We ran HSE06 hybrid DFT on In₂B₂As₃Sb (space group Fmm2, orthorhombic) (under 2 GPa) and found that its theoretical energy gap is 0.00 eV.

When the barium lanthanum manganese sulfide BaLa₂MnS₅ (space group I4/mcm, tetragonal) (ferromagnetic (101) planes stacked antiferromagnetically) is calculated with r2SCAN meta-GGA, the theoretical energy gap is 1.59 eV.

We ran r2SCAN meta-GGA on thortveitite (scandium disilicate) (under 2.5 GPa) and found that its theoretical energy gap is 5.00 eV.

We ran MGGAC on intermetallic InTa₃Bi₅ (space group P6/mmm, hexagonal) ((101̄0)-plane biaxial strain: -3%, cell clamped out of plane) and found that its theoretical energy gap is 0.00 eV.

We ran HSE12s on intermetallic WPt₇ (space group Fm3̄m, cubic) and found that its theoretical energy gap is 0.00 eV.

When LaFeSi2 (space group Cmcm) is calculated with vdW-DF-C09, the theoretical energy gap is 0.00 eV.

We ran HISS on Pd₆SbTe₂ (space group I4mm, tetragonal) and found that its theoretical energy gap is 0.00 eV.

When C4H4N8 (space group P21/c) (at 0.5 GPa) is calculated with HSE06+D3, the theoretical energy gap is 3.53 eV.